Calculated properties

DFT (r2SCAN) gives orthorhombic MgCoAlO$_4$ (magnesium cobalt aluminum oxide) (Imma) a density of 4.39 g/cm³, an energy above competing phases of -1 meV/atom and a cohesive energy of 5.60 eV/atom.

DFT (PBE) predicts that orthorhombic CsBa$_2$Au$_3$ intermetallic (Cmcm) has a density of 7.47 g/cm³, a cohesive energy of 2.87 eV/atom and a states at Fermi level of 0.58 per eV per atom.

Experiment gives BN (cubic, F-43m) a density of 3.5 g/cm³ (approximate). r²SCAN+D4 predicts that orthorhombic boron nitride (Fmm2) has a density of 2.29 g/cm³.

DFT (r2SCAN) predicts that triclinic RbY(SeO$_3$)Cl$_2$ (P$\bar{1}$) has a density of 3.19 g/cm³, an energy above competing phases of -1 meV/atom and a cohesive energy of 4.54 eV/atom.

DFT (r2SCAN) gives orthorhombic NaBa$_2$VO$_5$ (sodium barium vanadium oxide) (Pnma) a density of 4.59 g/cm³, an energy above competing phases of 44 meV/atom and a cohesive energy of 5.45 eV/atom.

DFT (r2SCAN) gives tetragonal BaAcGaO$_4$ (barium actinium gallium oxide) (I4mm) a density of 8.02 g/cm³, an energy above competing phases of 30 meV/atom and a cohesive energy of 5.74 eV/atom.

DFT (r2SCAN) gives orthorhombic NaScHfO$_4$ (sodium scandium hafnium oxide) (Pnma) a density of 6.09 g/cm³, an energy above competing phases of 19 meV/atom and a cohesive energy of 6.66 eV/atom.

DFT (r2SCAN) predicts that monoclinic LiAl$_3$O(BO$_4$)(BO$_3$) (P2$_1$/m) has a density of 3.43 g/cm³ and a cohesive energy of 6.35 eV/atom.

DFT (r2SCAN) gives MgZrTeO6 (P321) a density of 5.38 g/cm³, an energy above competing phases of -26 meV/atom and a cohesive energy of 5.42 eV/atom.

DFT (r2SCAN) predicts that hexagonal Ti$_5$Sn$_3$ intermetallic (P6$_3$/mcm) has a density of 6.51 g/cm³, an energy above competing phases of 0 meV/atom, a cohesive energy of 4.54 eV/atom and a states at Fermi level of 0.67 per eV per atom.

DFT (r2SCAN) gives NaTi2Cd2C (P-3m1) a density of 5.54 g/cm³, an energy above competing phases of 54 meV/atom, a cohesive energy of 3.78 eV/atom and a states at Fermi level of 0.57 per eV per atom.

DFT (r2SCAN) predicts that hexagonal ZnIn$_2$Ga$_2$O$_7$ (zinc indium gallium oxide) (P6$_3$mc) has a density of 6.53 g/cm³, an energy above competing phases of 28 meV/atom and a cohesive energy of 4.57 eV/atom.

DFT (r2SCAN) gives orthorhombic sodium hexafluorozirconate (Immm) a density of 3.74 g/cm³, an energy above competing phases of 39 meV/atom and a cohesive energy of 5.06 eV/atom.

DFT (r2SCAN) predicts that tetragonal LaOs$_2$Si$_2$ (lanthanum osmium silicide) (I4/mmm) has a density of 10.64 g/cm³, an energy above competing phases of -120 meV/atom, a cohesive energy of 6.66 eV/atom and a states at Fermi level of 0.42 per eV per atom.

As measured, FeSi (P213) has a density of 6.1 g/cm³. DFT (r2SCAN) gives B20 iron monosilicide a density of 6.41 g/cm³, an energy above competing phases of -17 meV/atom, a cohesive energy of 4.94 eV/atom and a states at Fermi level of 0.57 per eV per atom.

r²SCAN+rVV10 gives Pd4InSb3 (Imm2) a density of 9.36 g/cm³, an energy above competing phases of 0 meV/atom, a cohesive energy of 4.08 eV/atom and a states at Fermi level of 0.38 per eV per atom.

In experiments on ThTl3 (Pm-3m), the density is 13.11 g/cm³ (L12, 298 K, X-ray powder diffraction). DFT (r2SCAN) gives ThTl3 (Pm-3m) a density of 12.65 g/cm³, an energy above competing phases of -65 meV/atom, a cohesive energy of 3.28 eV/atom and a states at Fermi level of 0.65 per eV per atom.

r²SCAN+rVV10 gives rhombohedral BaCd$_2$TeO$_6$ (R3) a density of 7.12 g/cm³, an energy above competing phases of 72 meV/atom and a cohesive energy of 4.19 eV/atom.

DFT (r2SCAN) gives Pd8Ag2CAs (P4/mmm) a density of 10.51 g/cm³, a cohesive energy of 4.19 eV/atom and a states at Fermi level of 0.341 per eV per atom.

DFT (r2SCAN) gives tetragonal ErTaOs$_2$ intermetallic (P4/mmm) a density of 17.35 g/cm³, an energy above competing phases of -9 meV/atom and a states at Fermi level of 0.15 per eV per atom.

r²SCAN+rVV10 gives triclinic TlSbF$_8$ (P$\bar{1}$) a density of 5.91 g/cm³, an energy above competing phases of 18 meV/atom and a cohesive energy of 3.51 eV/atom.

r²SCAN+rVV10 gives In3TaS4 (I-43m) a density of 5.04 g/cm³, an energy above competing phases of 217 meV/atom and a cohesive energy of 4.22 eV/atom.

r²SCAN+rVV10 gives Pb2LaO3I (Pmma) a density of 7.85 g/cm³, an energy above competing phases of 18 meV/atom and a cohesive energy of 4.98 eV/atom.

r²SCAN+rVV10 predicts that rhombohedral ordered Rb$_{0.5}$Na$_{0.5}$Li$_2$Sb (R$\bar{3}$m) has a density of 3.27 g/cm³, an energy above competing phases of 36 meV/atom and a cohesive energy of 2.41 eV/atom.

DFT (r2SCAN) gives rhombohedral TiNb$_7$B$_8$S$_8$ (R3m) a density of 4.98 g/cm³, a cohesive energy of 6.18 eV/atom and a states at Fermi level of 0.19 per eV per atom.

DFT (r2SCAN) gives orthorhombic MgSi$_2$B$_2$O$_8$ (Pnma) a density of 3.01 g/cm³ and a cohesive energy of 6.38 eV/atom.

DFT (PBE) predicts that CsTh4As5 (R-3m) has a density of 7.78 g/cm³, an energy above competing phases of 17 meV/atom, a cohesive energy of 5.27 eV/atom and a states at Fermi level of 0.37 per eV per atom.

r²SCAN+rVV10 gives orthorhombic PtGeS (Pca2$_1$) (spin-unpolarized) a density of 9.79 g/cm³ and a cohesive energy of 5.11 eV/atom.

As measured, InCl3 (C2/m) has a density of 3.46 g/cm³ (298 K) and a cohesive energy of 2.92 eV per atom (heats of formation). r²SCAN+rVV10 gives monoclinic indium(III) chloride (C2/m) a density of 3.49 g/cm³, an energy above competing phases of -353 meV/atom and a cohesive energy of 3.11 eV/atom.

DFT (PBEsol) predicts that orthorhombic HfSi$_3$ (hafnium silicide) (Cmcm) has a density of 6.88 g/cm³ and a states at Fermi level of 0.23 per eV per atom.

DFT (r2SCAN) predicts that cubic YCuPb intermetallic (F$\bar{4}$3m) has a density of 8.57 g/cm³, an energy above competing phases of -67 meV/atom, a cohesive energy of 4.14 eV/atom and a states at Fermi level of 0.13 per eV per atom.

r²SCAN+rVV10 predicts that hexagonal rhodium monoboride (P$\bar{6}$m2) has a density of 9.16 g/cm³, an energy above competing phases of 154 meV/atom, a cohesive energy of 6.34 eV/atom and a states at Fermi level of 0.35 per eV per atom.